DFT results

| crystal | space group | system | functional | result |
|---|---|---|---|---|
| cubic InMg7 | No. 225 | - | rSCAN | density of states within about 0.2 eV of the Fermi energy 0.399 states/eV per atom |
| rhombohedral InB4As2P3 | No. 160 | - | TASK | density of states within about 0.2 eV of the Fermi energy 0.157 states/eV per atom |
| cubic GaLu3N | No. 221 | - | PBEsol | density of states within about 0.2 eV of the Fermi energy 0.341 states/eV per atom; isotropic shear modulus μ (Hill approximation) 80.10 GPa; Hill-averaged Young's modulus 192.6 GPa; elastic stiffness coefficient c11 237.5 GPa; elastic stiffness coefficient c12 42.98 GPa; elastic stiffness coefficient c44 70.33 GPa |
| rhombohedral SnCdAsSb | No. 160 | +3% uniaxial strain along [0001] | r2SCAN | density of states within about 0.2 eV of the Fermi energy 0.045 states/eV per atom; E_strained − E_unstrained 5.610 meV/atom; tension-positive uniaxial stress 1.827 GPa |
| hexagonal Cu2Ag3Zr3 | No. 189 | - | r2SCAN | density of states within about 0.2 eV of the Fermi energy 1.008 states/eV per atom; isotropic shear modulus μ (Hill approximation) 32.74 GPa; Hill-averaged Young's modulus 89.81 GPa; elastic stiffness coefficient c11 172.4 GPa; elastic stiffness coefficient c12 84.89 GPa; elastic stiffness coefficient c13 103.8 GPa |
| tetragonal CdCaSe2 | No. 123 | on the lattice of CaMgSe2 | vdW-DF-cx | density of states within about 0.2 eV of the Fermi energy 0.143 states/eV per atom |
| cubic AlCu | No. 221 | - | LDA | density of states within about 0.2 eV of the Fermi energy 0.308 states/eV per atom; average Fermi velocity 8.903 10⁵ m/s |
| tetragonal Y4Si2N | No. 139 | - | HISS | density of states within about 0.2 eV of the Fermi energy 0.629 states/eV per atom |
| rhombohedral PtMo3Hf2 | No. 166 | - | r²SCAN+SOC | density of states within about 0.2 eV of the Fermi energy 0.828 states/eV per atom |
| rhombohedral CuIr2Ba | No. 160 | - | HSE06 | density of states within about 0.2 eV of the Fermi energy 0.740 states/eV per atom; average Fermi velocity 3.202 10⁵ m/s |
| orthorhombic SnNbTi2 | No. 63 | - | r2SCAN | density of states within about 0.2 eV of the Fermi energy 0.847 states/eV per atom |
| tetragonal VNi2AgS4 | No. 111 | +1.2% uniaxial strain along [110] | r²SCAN+rVV10 | density of states within about 0.2 eV of the Fermi energy 0.535 states/eV per atom; spin polarisation in the vicinity of the Fermi level -96.09 %; largest local magnetic moment (spin contribution) 0.738 μB; E_strained − E_unstrained 0.161 meV/atom; tension-positive uniaxial stress 0.252 GPa |